Simulation summary

According to r²SCAN, TaRhPt intermetallic in P63/mmc has a density of states within about 0.2 eV of the Fermi energy of 0.453 states/eV per atom, a direction-averaged ω_p of 2.964 eV, an ω_p (basal plane) of 2.899 eV, a Drude plasma energy ħω_p along the c axis of 3.090 eV, a product of resistivity and electron mean free path, averaged over directions of 28.28 10⁻¹⁶ Ω m² and a (ρλ)_ab of 29.43 10⁻¹⁶ Ω m².

At the HSE06 level, GaInZnSe2STe in P1 (remark: without LO-TO splitting) shows an ω_max(Γ) of 326 1/cm.

At the r²SCAN level, Gd3Sc3TeO12 in R3 shows a Poisson's ratio ν_H in the Hill approximation of 0.295, a polycrystalline longitudinal elastic wave velocity v_l of 6.293 km s⁻¹, a polycrystalline transverse sound velocity of 3.391 km s⁻¹ and a Θ_D (elastic) of 482.3 K.

At the rVV10 level, As4TeSe3Cl4 in P1 shows a formation energy of -0.4 eV/atom.

According to HSE06, Cu2GeS3 in Imm2 (remark: doubtful: it includes the strain energy of another functional's geometry) has an energy relative to the Cmc21 phase of 0.890 meV per atom.

At the r²SCAN level, ReFeB2 in Amm2 shows a formation energy of -0.2 eV/atom.

According to PBEsol, ordered InP0.75As0.25 in Amm2 (remark: without LO-TO splitting) has an ω_max(Γ) of 316 1/cm.

At the r²SCAN level, Zn3MgSe2STe in Cm shows an average volume per atom of 24 Å^3/atom.

According to PBEsol, BaSrZnP2 (barium strontium zinc phosphide) in Cmc21 (remark: without LO-TO splitting) has an ω_max(Γ) of 275 1/cm.

According to r²SCAN, SnTlCsCl5Br in Imm2 (remark: doubtful) has a direction-averaged hole mass m_h (harmonic mean) of 1.401 m_e.

At the PET-OMAD-S (machine-learned potential) level, Zn7SeS5Te in Cm shows a Hill-averaged shear modulus G_H of 31.42 GPa, a Young's modulus (Voigt–Reuss–Hill average) of 81.78 GPa, a frequency of the highest optical mode at Γ in the computed cell of 328.5 1/cm, an E_mix (ref. Zn7Se6Te and Zn7S6Te, both Imm2) of 1.587 meV per atom, a Poisson's ratio ν_H in the Hill approximation of 0.301 and a polycrystalline longitudinal elastic wave velocity v_l of 4.842 km s⁻¹.

At the PBEsol level, CoGaGe (cobalt gallium germanide) in F-43m shows an average volume per atom of 14 Å^3/atom.

According to HSEsol+SOC, Fr2RbH3 (francium rubidium hydride) in I4/mmm has a theoretical minimum direct energy gap of 2.857 eV.

At the SCAN+rVV10 level, WRu3 intermetallic in I4/mmm shows a density of states within about 0.2 eV of the Fermi energy of 0.773 states/eV per atom and an average v_F of 5.237 10⁵ m/s.

At the r²SCAN level, SrAg5 in F-43m (at 0.5 GPa) (remark: doubtful) shows a density of states within about 0.2 eV of the Fermi energy of 0.466 states/eV per atom.

According to rSCAN, bcc Mo has a density of states within about 0.4 eV of the Fermi energy of 0.600 states/eV per atom.

According to r²SCAN, Li2ZnPbO4 (lithium zinc lead oxide) in I-42m has an average volume per atom of 12 Å^3/atom.

According to r²SCAN, InTaO4 (indium tantalum oxide) in Cmmm (using the GaTaO4 cell parameters) has a theoretical minimum direct energy gap of 3.397 eV.

According to BEEF-vdW, CsKAgSb (cesium potassium silver antimonide) in P21/m has a K_0 of 15 GPa.

According to mBEEF, Ir3Ga intermetallic in Cmmm has a theoretical band gap E_g of 0.0 eV.

At the WC level, TaTiN2 (tantalum titanium nitride) in P321 (using the TaMoN2 cell parameters) shows a density of states within about 0.4 eV of the Fermi energy of 0.425 states/eV per atom.

According to r²SCAN, SrBi2O6 in P-31m (at 6 GPa) has a volume strain ε_V of -6.772 %.

According to HSE06, GaAl3SbAs3 in P3m1 has a theoretical minimum direct energy gap of 0.739 eV.

According to PBEsol, Ti2TaZn intermetallic in P4/mmm has a theoretical band gap E_g of 0.0 eV.

At the PET-MAD-S 1.6 (machine-learned potential) level, ordered In0.5Ga0.5As in P3m1 shows an average volume per atom of 26 Å^3/atom.

According to WC, ReAgF6 in R-3 has a net magnetization of 0.2 μB per atom.

According to LDA, Cd2Mg4Te3S3 in P1 has a direction-averaged hole mass m_h (harmonic mean) of 0.454 m_e.

According to r2SCAN+rVV10, LaCu2Al3 intermetallic in P6/mmm has a formation energy of -0.5 eV/atom.

At the HSE06 level, YZr4O9 in P1 (at 2.5 GPa) shows an average volume per atom of 12 Å^3/atom.

According to LDA, ordered Sn0.2Si0.8 in I-4m2 (using the GeSi4 cell parameters) has a density of states within about 0.2 eV of the Fermi energy of 0.043 states/eV per atom.

At the BEEF-vdW level, Ca2HfZrP4 (calcium hafnium zirconium phosphide) in P2/m (using the Sr2HfZrP4 cell parameters) shows a density of states within about 0.2 eV of the Fermi energy of 0.116 states/eV per atom.

According to HSE06, AlAsO4 in I-4 has a theoretical minimum direct energy gap of 6.521 eV.